Computed values

| crystal | system | method | remark | result |
|---|---|---|---|---|
| AlCl3 adsorbate on Al/Cu-terminated η2-CuAl(001) slab (axes b < c < a) | - | detailed balance with unit sticking on RPBE//rev-vdW-DF2 | the same calculation in rev-vdW-DF2 missed its lab check on binding energies | log10 of the desorption rate constant in s⁻¹ (200 °C) 2.2; log10 of the desorption rate constant in s⁻¹ (300 °C) 4.6; log10 of the desorption rate constant in s⁻¹ (400 °C) 6.3 |
| adsorbed AlCl2F on the Al-terminated ZrAl3(110) slab in the D0₂₃ structure | - | detailed balance with unit sticking on r2SCAN+rVV10//rev-vdW-DF2 | the same calculation in rev-vdW-DF2 missed its lab check on binding energies | log10 of the desorption rate constant in s⁻¹ (200 °C) -8.5; log10 of the desorption rate constant in s⁻¹ (300 °C) -4.0; log10 of the desorption rate constant in s⁻¹ (400 °C) -1.0 |
| AlCpCl2 adsorbed on Al/Cu-terminated θ-CuAl2(101) | - | detailed balance with unit sticking on rev-vdW-DF2 | this method missed its lab check on binding energies | log10 of the desorption rate constant in s⁻¹ (200 °C) -0.1; log10 of the desorption rate constant in s⁻¹ (300 °C) 2.8; log10 of the desorption rate constant in s⁻¹ (400 °C) 4.9 |
| surface-bound W(C6H6)2 on silicon-terminated tetragonal WSi2(112) | - | detailed balance with unit sticking on rev-vdW-DF2 | this method missed its lab check on binding energies | log10 of the desorption rate constant in s⁻¹ (200 °C) 5.2; log10 of the desorption rate constant in s⁻¹ (300 °C) 7.3 |
| Ti(C6H6)2 on the Si/Ti-terminated C54 TiSi2(131) surface (a < b < c setting) | - | detailed balance with unit sticking on rev-vdW-DF2 | this method missed its lab check on binding energies | log10 of the desorption rate constant in s⁻¹ (200 °C) 2.4; log10 of the desorption rate constant in s⁻¹ (300 °C) 4.8; log10 of the desorption rate constant in s⁻¹ (400 °C) 6.5 |
| cyclo[CH(SiH3)CHCHCHCH]* on NiSi(010), mixed Ni/Si termination, indexed with b < a < c | - | detailed balance with unit sticking on rev-vdW-DF2 | this method missed its lab check on binding energies | log10 of the desorption rate constant in s⁻¹ (200 °C) -8.3; log10 of the desorption rate constant in s⁻¹ (300 °C) -3.3; log10 of the desorption rate constant in s⁻¹ (400 °C) 0.2 |
| HI adsorbed on Mo/Si-terminated tetragonal MoSi2(110) | - | detailed balance with unit sticking on rev-vdW-DF2 | this method missed its lab check on binding energies | log10 of the desorption rate constant in s⁻¹ (200 °C) 6.7; log10 of the desorption rate constant in s⁻¹ (300 °C) 8.0; log10 of the desorption rate constant in s⁻¹ (400 °C) 9.0 |
| Ir(acac)(CO)2 on Ir(100) | acac: acetylacetonate | detailed balance with unit sticking on rev-vdW-DF2 | this method missed its lab check on binding energies | log10 of the desorption rate constant in s⁻¹ (200 °C) -17.8; log10 of the desorption rate constant in s⁻¹ (300 °C) -11.4; log10 of the desorption rate constant in s⁻¹ (400 °C) -6.9 |
| Al(CH3)3 adsorbed on Rh(100) | - | detailed balance with unit sticking on RPBE//rev-vdW-DF2 | the same calculation in rev-vdW-DF2 missed its lab check on binding energies | log10 of the desorption rate constant in s⁻¹ (200 °C) 11.5; log10 of the desorption rate constant in s⁻¹ (300 °C) 12.8; log10 of the desorption rate constant in s⁻¹ (400 °C) 13.7 |
| AlF/Ni2Al3(10-11) (Al-terminated) | - | detailed balance with unit sticking on rev-vdW-DF2 | this method missed its lab check on binding energies | log10 of the desorption rate constant in s⁻¹ (200 °C) -5.0; log10 of the desorption rate constant in s⁻¹ (300 °C) -1.5; log10 of the desorption rate constant in s⁻¹ (400 °C) 1.0 |
| AlH(CH3)2/RuAl(110) with mixed Al/Ru termination | - | detailed balance with unit sticking on r2SCAN+rVV10//rev-vdW-DF2 | the same calculation in rev-vdW-DF2 missed its lab check on binding energies; some starts fell apart, so it may be short-lived; the slab's lower magnetic state isn't used | log10 of the desorption rate constant in s⁻¹ (200 °C) -15.6; log10 of the desorption rate constant in s⁻¹ (300 °C) -9.9; log10 of the desorption rate constant in s⁻¹ (400 °C) -5.8 |
| Al(CH3CH(CH2)CH3)2(dmap) adsorbed on Al-terminated NiAl(100) | dmap: 1-dimethylamino-2-propoxide | detailed balance with unit sticking on rev-vdW-DF2 | this method missed its lab check on binding energies | log10 of the desorption rate constant in s⁻¹ (200 °C) -7.7; log10 of the desorption rate constant in s⁻¹ (300 °C) -2.9; log10 of the desorption rate constant in s⁻¹ (400 °C) 0.4 |
| Al(CH3CH(CH2)CH3)2(Me-amd)* on Al–Rh-terminated RhAl(110) | Me-amd: N,N'-dimethylacetamidinate | detailed balance with unit sticking on r2SCAN+rVV10//rev-vdW-DF2 | the same calculation in rev-vdW-DF2 missed its lab check on binding energies | log10 of the desorption rate constant in s⁻¹ (300 °C) 1.1 |
| SiH2I2/Mo5Si3(110) (Si-terminated) | - | detailed balance with unit sticking on RPBE//rev-vdW-DF2 | the same calculation in rev-vdW-DF2 missed its lab check on binding energies; some starts fell apart, so it may be short-lived | log10 of the desorption rate constant in s⁻¹ (200 °C) 12.6; log10 of the desorption rate constant in s⁻¹ (300 °C) 13.4; log10 of the desorption rate constant in s⁻¹ (400 °C) 14.0 |
| MoH2Cp2 adsorbed on Mo(111) | - | detailed balance with unit sticking on optB88-vdW//rev-vdW-DF2 | the same calculation in rev-vdW-DF2 missed its lab check on binding energies; an adsorbate's ring lies on the surface, and has nearly left its metal; some starts fell apart, so it may be short-lived | log10 of the desorption rate constant in s⁻¹ (200 °C) -36.9; log10 of the desorption rate constant in s⁻¹ (300 °C) -27.4; log10 of the desorption rate constant in s⁻¹ (400 °C) -20.7 |
| ScCl3 on the Sc/Si-terminated ScSi(010) surface (c < a < b setting) | - | detailed balance with unit sticking on r2SCAN+rVV10//rev-vdW-DF2 | the same calculation in rev-vdW-DF2 missed its lab check on binding energies | log10 of the desorption rate constant in s⁻¹ (200 °C) -26.6; log10 of the desorption rate constant in s⁻¹ (300 °C) -18.9; log10 of the desorption rate constant in s⁻¹ (400 °C) -13.6 |
| TaH3Cp2 adsorbed on N-terminated ε-TaN(10-11) | - | detailed balance with unit sticking on r2SCAN+rVV10//rev-vdW-DF2 | the same calculation in rev-vdW-DF2 missed its lab check on binding energies; an adsorbate's ring lies on the surface, and has nearly left its metal | log10 of the desorption rate constant in s⁻¹ (200 °C) -23.1; log10 of the desorption rate constant in s⁻¹ (300 °C) -15.9; log10 of the desorption rate constant in s⁻¹ (400 °C) -10.8 |
| CH3Br/HfSi(210) (Si termination, lattice parameters b < c < a) | - | detailed balance with unit sticking on RPBE//rev-vdW-DF2 | the same calculation in rev-vdW-DF2 missed its lab check on binding energies | log10 of the desorption rate constant in s⁻¹ (200 °C) 12.5; log10 of the desorption rate constant in s⁻¹ (300 °C) 12.9; log10 of the desorption rate constant in s⁻¹ (400 °C) 13.1 |
| Pt(111) with adsorbed SiF2 | - | detailed balance with unit sticking on RPBE//rev-vdW-DF2 | the same calculation in rev-vdW-DF2 missed its lab check on binding energies | log10 of the desorption rate constant in s⁻¹ (200 °C) -11.4; log10 of the desorption rate constant in s⁻¹ (300 °C) -6.5; log10 of the desorption rate constant in s⁻¹ (400 °C) -3.1 |
| surface fragment Al(Me-amd)I2 on the Al/Ir-terminated (110) face of IrAl | Me-amd: N,N'-dimethylacetamidinate | detailed balance with unit sticking on rev-vdW-DF2 | this method missed its lab check on binding energies; an adsorbate has partly split; some starts fell apart, so it may be short-lived | log10 of the desorption rate constant in s⁻¹ (300 °C) -1.2; log10 of the desorption rate constant in s⁻¹ (400 °C) 2.1 |
| adsorbed cyclic CH2CH2CH2CH2CH2 on the Ti5Si3(0001) surface exposing both Si and Ti | - | detailed balance with unit sticking on rev-vdW-DF2 | this method missed its lab check on binding energies; the program warned about an electronic state | log10 of the desorption rate constant in s⁻¹ (200 °C) 10.7; log10 of the desorption rate constant in s⁻¹ (300 °C) 11.8; log10 of the desorption rate constant in s⁻¹ (400 °C) 12.6 |
| SiF3I/ZrSi2(021) (c < a < b setting, Si-terminated) | - | detailed balance with unit sticking on rev-vdW-DF2 | this method missed its lab check on binding energies | log10 of the desorption rate constant in s⁻¹ (200 °C) 12.3; log10 of the desorption rate constant in s⁻¹ (300 °C) 12.9; log10 of the desorption rate constant in s⁻¹ (400 °C) 13.2 |